r2SCAN+rVV10 gives Sn2Ge2SeTe3 (space group No. 6) ((001)-plane biaxial strain: -0.5%) a computed smallest valence-to-conduction band gap at the same k-point of 0.663 eV.